{"formula": "Mn2NiPd3Ge3", "sg": "Amm2", "xc": "WC", "average DOS within approximately ±0.4 eV of the Fermi level [states/eV per atom]": 0.540, "spin polarisation near the Fermi level [%]": -48.42, "highest spin moment of any atom [Bohr magnetons]": 3.443}
{"formula": "rhombohedral Fe₂S₃", "sg": "R3̄c, #167", "case": "neutral interstitial H, 30-site supercell", "xc": "DFT-PBE", "average DOS within approximately ±0.4 eV of the Fermi level [states/eV per atom]": 0.660, "spin polarisation near the Fermi level [%]": -3.30, "total spin moment m_s of the cell [Bohr magnetons]": 0.784, "highest spin moment of any atom [Bohr magnetons]": 0.689}
{"formula": "trigonal Sc₅YN₆", "sg": "P3̄m1, #164", "case": "neutral interstitial Li, 36-site supercell", "xc": "rev-vdW-DF2", "average DOS within approximately ±0.4 eV of the Fermi level [states/eV per atom]": 0.071}
{"formula": "orthorhombic CuCoSi₂", "sg": "Pmc2₁, #26", "case": "Pd-on-Co substitution, 1 out of 8", "xc": "optB86b-vdW", "average DOS within approximately ±0.4 eV of the Fermi level [states/eV per atom]": 0.316}
{"formula": "trigonal FeI₂", "sg": "P3̄m1, #164", "case": "Ag-on-Fe substitution, 11.1% Ag substitution", "xc": "rev-vdW-DF2", "average DOS within approximately ±0.4 eV of the Fermi level [states/eV per atom]": 1.032, "spin polarisation near the Fermi level [%]": -70.62, "total spin moment m_s of the cell [Bohr magnetons]": 32.99, "highest spin moment of any atom [Bohr magnetons]": 3.399}
{"formula": "orthorhombic Al₂Ba₃Si₂", "sg": "Immm, #71", "case": "neutral Al vacancy, 35-site supercell", "xc": "DFT-PBE", "average DOS within approximately ±0.4 eV of the Fermi level [states/eV per atom]": 0.545}
{"formula": "bcc Ta", "xc": "DFT-r2SCAN", "average DOS within approximately ±0.4 eV of the Fermi level [states/eV per atom]": 1.246, "Hill-averaged shear modulus G_H [GPa]": 66.54, "Young's modulus E in the Hill approximation [GPa]": 179.9, "elastic stiffness constant C11 [GPa]": 275.0, "elastic stiffness constant C12 [GPa]": 166.0, "elastic stiffness constant C44 [GPa]": 76.06, "expt.": "shear modulus 69.3 GPa (300 K, Hill average of single-crystal elastic constants), Young's modulus 186 GPa (wire), C11 261 GPa (cubic, single crystal, 298 K, adiabatic), C12 161 GPa (bcc, single crystal, 298 K), C44 82.49 GPa (single crystal, 300 K)"}
{"formula": "trigonal Al₁₀MoNb", "sg": "P312, #149", "case": "Ga-on-Al substitution (site 4 of 5), 1 out of 30", "xc": "DFT-PBE", "remark": "doubtful", "average DOS within approximately ±0.4 eV of the Fermi level [states/eV per atom]": 0.317}